DFT-r2SCAN predicts that CuSn4(101) surface in P4/nbm (thickness t = 6.4 Å) has a surface energy of 0.41 J/m².

DFT-r2SCAN predicts that CoPtCu2(100) surface in I-4m2 (thickness t = 3.7 Å) (remark: doubtful: the reference from which the result counts may be unsound) has a surface energy of 1.76 J/m².

SCAN+rVV10 gives RbLaS2(11-20) surface in R-3m (thickness t = 6.4 Å) (remark: doubtful: it includes the strain energy of another functional's geometry) a surface energy of 0.80 J/m².

DFT (LDA) gives Au2Cu2Sn3Bi(11-20) surface in P3m1 (thickness t = 4.3 Å) (remark: doubtful: it includes the strain energy of another functional's geometry) a surface energy of 0.94 J/m².

PET-OMat-S (machine-learned potential) predicts that Si2CGe(110) surface in Fmm2 (thickness t = 4.9 Å) has a surface energy of 1.11 J/m².

DFT-PBEsol predicts that Li2CdGe(110) surface in Fm-3m (thickness t = 6.7 Å) has a surface energy of 0.74 J/m².

HSE03 gives TiTaNb2C3(11-20) surface in R3m (thickness t = 4.7 Å) (remark: doubtful: it includes the strain energy of another functional's geometry) a surface energy of 3.47 J/m².

DFT-r2SCAN gives In2GaAsSb2(100) surface in I-4m2 (thickness t = 4.4 Å) a surface energy of 0.42 J/m².

PET-OMat-S (machine-learned potential) gives MgY2Sc(110) surface in P4mm (thickness t = 9.9 Å) a surface energy of 0.85 J/m².

DFT-r2SCAN gives Al3P2Sb(100) surface in Imm2 (thickness t = 12.1 Å) a surface energy of 0.80 J/m².

r2SCAN+rVV10 predicts that Cu2ZnSiO4(010) surface in C2/m (thickness t = 4.2 Å) has a surface energy of 1.30 J/m².

DFT (LDA) predicts that Au5Cu4Ga2(100) surface in C2/m (thickness t = 8.6 Å) (remark: doubtful: it includes the strain energy of another functional's geometry) has a surface energy of 1.77 J/m².

r2SCAN+D3(BJ) predicts that Ra2GeO4(001) surface in I4/mmm (thickness t = 13.3 Å) has a surface energy of 0.43 J/m².

MACE-MPA-0+D3(BJ) (machine-learned potential) gives RbAgO2(100) surface in C2/c (thickness t = 6.5 Å) a surface energy of 0.34 J/m².

DFT-r2SCAN predicts that beta-TaNO(100) surface (thickness t = 9.8 Å) has a surface energy of 1.52 J/m².

r2SCAN+SOC predicts that the (100) surface of VPt4Pd2 in C2/m (8.6 Å film) (remark: doubtful: it includes the strain energy of another functional's geometry) has a surface energy of 2.13 J/m².

PET-OMat-S (machine-learned potential) predicts that the (110) surface of Co5Pt4Ni4 in I4/m (13.0 Å film) has a surface energy of 2.28 J/m².

PBEsol+D3(BJ) gives MgCd2STe2(010) surface in Cm (thickness t = 8.8 Å) (remark: doubtful: it includes the strain energy of another functional's geometry) a surface energy of 0.57 J/m².

DFT-r2SCAN gives Ti4GeSi(101) surface in P4/mcc (thickness t = 7.7 Å) a surface energy of 2.11 J/m².

DFT (LDA) predicts that Sc2HfIr3(101) surface in P4/mmm (thickness t = 11.9 Å) (remark: doubtful: it includes the strain energy of another functional's geometry) has a surface energy of 2.72 J/m².

DFT-PBEsol predicts that the (101) surface of V2MnRu3 in P4/mmm (8.5 Å film) (remark: not the ground state) has a surface energy of 3.04 J/m².

DFT-PBEsol gives the (010) surface of BaAs3 in P21/c (11.7 Å film) a surface energy of 0.47 J/m².

DFT (LDA) gives Sc2ZrNiAu2Al3(010) surface in Amm2 (thickness t = 18.7 Å) (remark: doubtful: it includes the strain energy of another functional's geometry) a surface energy of 1.88 J/m².

DFT-HSE06 gives SrPdRuGe2(100) surface in I-4m2 (thickness t = 8.4 Å) (remark: doubtful: it includes the strain energy of another functional's geometry) a surface energy of 1.27 J/m².

MS1 predicts that YRh2As2(100) surface in P4/nmm (thickness t = 6.2 Å) (remark: doubtful: it includes the strain energy of another functional's geometry) has a surface energy of 1.21 J/m².

DFT-PBEsol gives the (11-20) surface of BaCu2In in R-3m (6.7 Å film) a surface energy of 0.87 J/m².

DFT-HSE06 predicts that CoAgCu4(110) surface in P4mm (thickness t = 3.7 Å) (remark: doubtful: it includes the strain energy of another functional's geometry) has a surface energy of 1.28 J/m².

PET-OMat-S (machine-learned potential) predicts that the (100) surface of ScFe4As2 in P42/mnm (6.9 Å film) has a surface energy of 1.48 J/m².

DFT-HSE06 predicts that Ag2Al(110) surface in P4/nmm (thickness t = 8.1 Å) (remark: doubtful: it includes the strain energy of another functional's geometry) has a surface energy of 0.85 J/m².

HISS+SOC predicts that the (110) surface of TiPd2In in Fm-3m (11.2 Å film) (remark: doubtful: it includes the strain energy of another functional's geometry) has a surface energy of 1.47 J/m².

SevenNet-l3i5 (machine-learned potential) gives Rb4Au2O(010) surface in C2/m (thickness t = 10.8 Å) a surface energy of 0.13 J/m².

WC predicts that Sn2SiGe2(010) surface in C2/m (thickness t = 7.6 Å) (remark: doubtful: it includes the strain energy of another functional's geometry) has a surface energy of 0.66 J/m².